GeSe glass, reaction Ge-Se + NH3 → Ge-NH2 + H-Se of one molecule with one Ge-Se bond, at one 2.4 Å bond picked as typical, with the attacked Ge bonded to 2 Se and 2 Ge, and the leaving Se to 2 Ge at an angle of 96° to the bond, before the molecule comes | r2SCAN+rVV10 (remark: a learned potential made the glass) | Bader charge on the attacked Ge atom 0.44 e | net atomic charge of the leaving Se from Bader analysis -0.52 e
GeO2 glass, reaction Ge-O + HCl → Ge-Cl + H-O of one molecule with one Ge-O bond, at one 1.74 Å bond picked for a low product, with the attacked Ge bonded to 4 O, and the leaving O to 2 Ge at an angle of 136° to the bond, before the molecule comes | r2SCAN+rVV10 (remark: a learned potential made the glass) | Bader charge on the attacked Ge atom 2.50 e | net atomic charge of the leaving O from Bader analysis -1.25 e